With r2SCAN+rVV10, we obtain for the layered hexagonal polymorph of AlN (kept unbuckled) containing 2.08% hafnium in its cation sublattice and 2.08% carbon in its anion sublattice (cell and ions relaxed to zero stress, single Al₄₇HfCN₄₇ SQS cell) (remark: not checked against measurements) a ΔE relative to wurtzite of 208.5 meV per formula unit.
Calculations on the Ge(Al)–Mg(Al) pair in α-alumina [R3̄c] (charge +1, spin 1/2, about C1 symmetry, nucleus: O with 4 Al at 1.84 to 2.06 Å, 2.73 Å from the atom with the most spin) with r2SCAN on HSE06 geometries (remark: HSE06, which gave the structure, may spread the hole too far; in a test radical the isotropic part was over 25% off the all-electron value) yield an isotropic hyperfine interaction with the oxygen-17 nucleus of -5.24 MHz and an anisotropic ¹⁷O hyperfine coupling constant b (A∥ = a + 2b) of -9.07 MHz.
With DFT-LDA, we obtain for a parallel bilayer of GaS midway between AbbA BccB and AbbA CaaC stacking (at -2% biaxial strain, sites lettered from the bottom, anions in capitals) (remark: not checked against measurements) a stacking energy relative to AbbA BccB of 11.55 meV per unit cell and a van der Waals gap (distance between facing atomic planes) of 3.173 Å.
With HSE06 hybrid DFT, we obtain for the Fe(Ga)–Mg(Ga) pair in α-gallium nitride (charge 0, spin 2, about Cs symmetry, nucleus: Mg with 4 N at 2.02 to 2.14 Å, part of the defect, 3.15 Å from the atom with the most spin) (remark: the isotropic part lacks core polarization) a ²⁵Mg principal hyperfine coupling constant of smallest magnitude of -0.72 MHz, a ²⁵Mg A-tensor eigenvalue ranked second by absolute value of -0.86 MHz and a largest-magnitude principal value of the ²⁵Mg hyperfine tensor of -1.17 MHz.
Calculations on a polar o-phase (Pca21) HfO₂ (010) film with 6 layers of metal ions and vacuum on both sides (polar axis c, 2×1 cell, bare, doped with 1 Si for Hf per 53 Å² cell, dopants in the second cation layer at the face with the higher vacuum level before doping) with LDA on r2SCAN+rVV10 geometries (remark: the same calculation in r2SCAN+rVV10 missed its lab check) yield a segregation energy relative to the film center (negative = favorable) of -0.551 eV per Si.
Calculations on an O atom (bonded to 1 In and 2 Ga; 2.43 Å from the defect) at an O vacancy (charge +2; the missing O was bonded to 3 Ga; nearest metals Ga at 1.6 Å, Ga at 2.3 Å, Ga at 3.0 Å, Ga at 3.2 Å and Ga at 3.3 Å) in a-InGaZnO (In:Ga:Zn = 1:4:1) with r2SCAN meta-GGA (remark: not checked against measurements; a learned potential made the glass; includes a lasting rearrangement of the glass; without the cell's charged background, about 0.2 eV higher per unit of positive charge; with the core hole its sign may differ) yield an O 1s XPS binding energy shift (initial-state approximation) referenced to the mean of all O sites in the defect-free film of 0.17 eV and an O 1s binding energy shift without final-state effects, relative to the same atom in the absence of the defect of 0.04 eV.
With r2SCAN meta-GGA, we obtain for O interstitial in 1:2:1 (In:Ga:Zn) amorphous In-Ga-Zn oxide (charge -2, as an oxide ion, with O bonded to Ga at 2.02 Å, Zn at 2.05 Å, In at 2.08 Å, In at 2.43 Å) (remark: a learned potential made the glass) a harmonic frequency of the defect's highest localized mode with the host clamped of 539 cm⁻¹ and a Bader charge of that O of -1.29 e.
Calculations on a C atom (in C2H5N; bonded to 2 H and N, and to 2 Ta of the surface) of reacted SiMe2(NMe2)2 (split into C4H12NSi (on Ta), C2H5N (on Ta) and H (on Ta)) on bare Ta(110) slab (areal coverage of 0.81 per square nanometer) with PBEsol ΔSCF on r2SCAN+rVV10 geometries (remark: its lab check passed, but had no case like this; other products may be lower) yield a C 1s BE (vs. EF, one-point calibration to experiment) of 284.93 eV.
With r2SCAN+rVV10, we obtain for a surface O atom (bonded to 2 Hf, and to Si of the adsorbate; 0.1 Å above the adsorbate-free surface's top heavy atom) beside intact adsorbed Si2H6 on clean (001) face of HfO₂ in the monoclinic phase (areal coverage of 0.95 per square nanometer) (remark: the surface is metastable, as it has a lower form; at best metastable, as a reacted form is lower; a bond of the surface opens) a d_min(O–Hf) of 2.11 Å, a longest O–Hf bond of 2.20 Å and a length of the O-Si bond to the adsorbed species of 1.70 Å.
Calculations on an O atom (of a hydroxyl; neighbours In at 2.20 Å (which has 6 O), In at 2.20 Å (5 O), In at 2.48 Å (4 O); H at 0.967 Å; 0.97 Å from the defect) at interstitial H (charge -1; as a hydroxyl; nearest metals In at 2.5 Å, In at 2.5 Å, Zn at 2.9 Å, In at 2.9 Å and Zn at 3.0 Å) in amorphous In-Ga-Zn oxide (In:Ga:Zn = 2:1:3) with LAK on r2SCAN geometries (remark: such values missed their lab check; a learned potential made the glass; metals trap two of the electrons, and in HSE06 such forms are almost never as stable as charge +1; includes a lasting rearrangement of the glass) yield a ¹⁷O quadrupole coupling C_Q (eQV_zz/h) of -7.48 MHz and a quadrupolar asymmetry parameter ηQ of 0.47.
With r2SCAN + T-matrix, we obtain for H(Ge) in diamond-cubic germanium [Fd3̄m] (net charge -3, off-centre H in the optimised geometry, akin to an interstitial with an adjacent vacancy) (remark: not checked against measurements; rough, as its electronic state depends on the k-points; rough, as an atom is too loosely held to be harmonic; sensitive to a small gap between the defect's levels) a lowest resonance frequency of phonon scattering from scattering phase shifts, sharp and broad resonances alike of 1.6 THz.
Calculations on the etch step (*O)2SiF(OH) + HCl(g) → (*O)2SiClF + H2O(g) (HCl replacing OH) on amorphous SiO2 with 4.1 OH per nm² (at a site where one Si atom starts bonded to F at 1.59, O at 1.59, O at 1.61, O at 1.63 Å, 1.45 nm² cell) with HSE06-D3(BJ)//r2SCAN+rVV10 (remark: not checked against measurements; one patch of a glass that a learned potential made; one site of one small amorphous model; the reference surface relaxed to a lower form; the surface is metastable, as it has a lower form) yield a pre-reaction adsorption energy, negative for a bound state of -0.49 eV.
Calculations on initially clean monoclinic WO₃(001) with 1.8 O per nm² each replaced by 2 F (1.08 nm² slab cell) with HSE06//r2SCAN+rVV10 yield a change in the vacuum level from the unmodified surface, with potentials aligned deep in the slab of 0.74 eV.
Calculations on the reaction SiClF3* → SiClF2* + F* on Si-terminated Mo5Si3(110) with RPBE//rev-vdW-DF2 (remark: not checked against measurements) yield a ΔEr (each adsorbed species calculated separately) of -0.09 eV.
With DFT (PBEsol), we obtain for perovskite-type NaTaO₃ (orthorhombic Pnma film, (110) epitaxy, isotropic in-plane strain -2%) (remark: not checked against measurements) a strain energy E_strain relative to the zero-stress cell of 32.2 meV per formula unit and a mean in-plane stress (positive for tension) of -5.0 GPa.
Calculations on the etch step (*N)2(*NH)Si(NH2) + HF(g) + HF(g) → (*N)2(*NH)SiF + HF(g) + NH3(g) (HF replacing NH2, with a second HF as the proton's relay) on NH₂/NH-terminated β-Si₃N₄(0001) (6.0 and 6.0 nm⁻², respectively) (1.50 nm² slab cell) with r2SCAN+rVV10 (remark: this method missed its lab check on barriers; a higher saddle may lie on the way; the saddle covers only a later part of the step) yield an activation barrier relative to the adsorbed state of 1.15 eV.
With G0W0@r2SCAN + r2SCAN relaxation energies, we obtain for Sb(Zn) in zinc-blende ZnS (remark: the host's gap may be too narrow; not converged with the cell's size; not checked against measurements) a (+2/+1) level relative to the valence band maximum of 0.72 eV, a (+1/0) level relative to the valence band maximum of 2.47 eV and a (0/-1) level relative to the valence band maximum of 3.24 eV.
Calculations on monoclinic (P21/c) ZrO2 (clamped to the polar phase's (101) plane at +3% biaxial strain, in its own lowest orientation) with HSE06 on r2SCAN+rVV10 geometries (remark: not checked against measurements) yield a highest occupied level relative to that of the polar Pca2_1 film, aligned at the anions of -0.27 eV and a conduction-band offset relative to the polar Pca21 film (anion-aligned) of -0.04 eV.
Calculations on a C atom (in C7H6O; bonded to H and 2 C; one of 5 alike) of reacted benzaldehyde (inserted into a surface Si-Si bond) on Si(100)-(2×1) with two Cl atoms per dimer, one at each end (areal coverage of 0.85 per square nanometer) with PBEsol ΔSCF on r2SCAN+rVV10 geometries (remark: not checked against measurements; other products may be lower) yield a core-level C 1s binding-energy shift (relative to C bonded to H and 2 C in gaseous benzaldehyde, a mean over 5 such atoms) of -1.37 eV.
Calculations on an O atom (bonded to 4 Al at 1.85 to 2.27 Å; 2.4 Å from the defect's centre; 2.2 Å into the amorphous Al2O3 from the interface at the C face (000-1) of 4H-SiC) at an O vacancy (charge +2; 2.1 Å into the amorphous Al2O3 from the interface at the C face (000-1) of 4H-SiC) in a stack of 4H-SiC(0001) with an overlayer of Al₂O₃ with PBEsol ΔSCF on HSE06 geometries (remark: atoms' shifts narrowly missed their lab check; one small model of the interface; includes a wider rearrangement of the stack) yield an EB(O 1s, with defect) − EB(O 1s, same atom without defect) of 1.51 eV, an O 1s chemical shift due to initial-state effects, relative to the same atom in the defect-free system of 1.60 eV and a core-hole screening contribution to the O 1s shift with respect to the same atom in the absence of the defect of -0.09 eV.
With r2SCAN meta-GGA, we obtain for a Ga atom (bonded to 4 O; 3.51 Å from the defect) at an O vacancy (charge +2; the missing O was bonded to 2 Ga and 1 Zn; nearest metals Ga at 1.6 Å, Ga at 2.0 Å, Zn at 2.4 Å, Ga at 3.3 Å and Zn at 3.3 Å) in a-InGaZnO (In:Ga:Zn = 1:3:6) (remark: such values missed their lab check; a learned potential made the glass; includes a lasting rearrangement of the glass) a C_Q(⁷¹Ga) of 15.5 MHz and a quadrupolar asymmetry parameter ηQ of 0.51.
With r2SCAN+rVV10, we obtain for a Cl atom (in AlCl2; bonded to Al) of reacted AlCl3 (split into AlCl2 (on Ga and O) and Cl (on Ga)) on clean β-Ga₂O₃(010) slab (areal coverage of 0.73 per square nanometer) (remark: the surface is metastable, as it has a lower form; other products may be lower) a chlorine–aluminum bond length of 2.07 Å and a Δz above the uppermost heavy atom of the adsorbate-free surface of 2.8 Å.
With optB88-vdW//rev-vdW-DF2, we obtain for the reaction CH3CCH3* → CH3CCH2* + H* on Al/Cu-terminated η2-CuAl(001) (axes b < c < a) (remark: not checked against measurements) a ΔEr (each adsorbed species calculated separately) of 0.15 eV.
Calculations on the recoil ejection of MoF from the surface of monolayer of MoS2, then modified (S replaced by F: 8.6 per nm²) (kick along the outward normal to the group MoF as a whole with ligands that it shared with its neighbours, which has 3 Mo-S, 2 Mo-F and 2 F-Mo bonds to the surface and whose Mo lies 1.90 Å below the highest atom, 1.40 nm² cell at 0 K) with HSE06 on r2SCAN geometries (remark: not checked against measurements) yield an energy to remove a neutral MoF fragment to infinity without any relaxation of 8.93 eV.